- FeCuTi4Si4 (Cm): SG4 DOS within ~0.4 eV of E_F 0.682 states/eV per atom
- cubic Fe5Hf (F-43m), copper dopant on an iron site (CuFe) (16-fold site), 1 in 20: HSE DOS within ~0.4 eV of E_F 0.420 states/eV per atom, spin polarisation in the vicinity of the Fermi level -24.90 %, total magnetic moment per cell 46.83 μ_B, largest on-site spin moment 3.188 μ_B
- monoclinic Pt4Zr3Si4 (C2/m), bismuth dopant on a silicon site (BiSi) (next to 6 Pt and 3 Zr), 1 in 12: GGA-PBEsol (remark: doubtful: it relaxed to a cell whose proportions differ from the given one's by over 8%) DOS within ~0.4 eV of E_F 0.390 states/eV per atom
- tetragonal CuCa2N2 (I4/mmm): HISS DOS within ~0.4 eV of E_F 0.512 states/eV per atom
- rhombohedral AlFeRu2 (R-3m), cobalt dopant on an iron site (CoFe), 1 in 8: GGA-PBEsol DOS within ~0.4 eV of E_F 0.787 states/eV per atom, spin polarisation in the vicinity of the Fermi level 7.58 %, total magnetic moment per cell 2.679 μ_B, largest on-site spin moment 2.738 μ_B
- triclinic Pt2GeSi2 (P-1), neutral silicon vacancy (VSi) (5-fold site), 30-atom cell: r²SCAN DOS within ~0.4 eV of E_F 0.313 states/eV per atom
- tetragonal Bi4Ag3MgSr2 (P-4m2): HISS DOS within ~0.4 eV of E_F 0.105 states/eV per atom
- tetragonal Ga3LaMg4 (P4/mmm): GGA-PBEsol DOS within ~0.4 eV of E_F 0.353 states/eV per atom
- tetragonal AuIr2Si2 (I4/mmm), antimony dopant on a silicon site (SbSi), 1 in 18: DFT-LDA DOS within ~0.4 eV of E_F 0.203 states/eV per atom
- tetragonal PdVNb6 (I4/mmm): N12 DOS within ~0.4 eV of E_F 1.087 states/eV per atom
- monoclinic Ta5S8 (C2/m): GGA-PBEsol DOS within ~0.4 eV of E_F 0.549 states/eV per atom
- Y2IrRh (P4/mmm), neutral Ir-on-Rh antisite, 32-atom cell: r2SCAN+SOC DOS within ~0.4 eV of E_F 0.396 states/eV per atom
- tetragonal Al2NiNb (P4/mmm), cadmium dopant on an aluminum site (CdAl), 1 in 16: r2SCAN+rVV10 DOS within ~0.4 eV of E_F 0.392 states/eV per atom
- WAl3 (Pmm2), neutral W-on-Al antisite (site 1 of 3), 32-atom cell: HSE DOS within ~0.4 eV of E_F 0.289 states/eV per atom
- tetragonal Al3Ti (I4/mmm), rhenium dopant on a titanium site (ReTi) (site 1 of 2), 25% Re: optB88-vdW DOS within ~0.4 eV of E_F 0.464 states/eV per atom
- monoclinic Zr2Te (C2/m), neutral tellurium vacancy (VTe) (site 2 of 2), 36-atom cell: HSE DOS within ~0.4 eV of E_F 0.522 states/eV per atom
- MgScPdNi (F-43m), neutral Pd-on-Sc antisite, 32-atom cell: GGA-PBEsol DOS within ~0.4 eV of E_F 0.574 states/eV per atom
- tetragonal ZnAu4Sr2Ge3 (P-4m2), neutral germanium vacancy (VGe) (4-fold site), 30-atom cell: DFT-LDA DOS within ~0.4 eV of E_F 0.422 states/eV per atom
- monoclinic In3AuSr2 (Cm): HSE03 DOS within ~0.4 eV of E_F 0.422 states/eV per atom
- monoclinic TlKTe5 (Cm), mercury dopant on a thallium site (HgTl), 1 in 4: GGA-PBEsol DOS within ~0.4 eV of E_F 0.319 states/eV per atom
- HfNi6Ga6 (C2/m), Zn substituting for Ga (site 3 of 3), 1 in 12: r2SCAN+SOC DOS within ~0.4 eV of E_F 0.552 states/eV per atom
- monoclinic Au8Pt4Ca (C2/m), neutral gold interstitial (Au_i), 26-atom cell: GGA-PBEsol DOS within ~0.4 eV of E_F 0.438 states/eV per atom
- tetragonal Sn2AlLa9 (P4/mmm), neutral aluminum-on-tin antisite (AlSn), 24-atom cell: HSE DOS within ~0.4 eV of E_F 0.971 states/eV per atom
- TaPt (P4/nmm), Co substituting for Pt, 1 in 16: HSE DOS within ~0.4 eV of E_F 0.358 states/eV per atom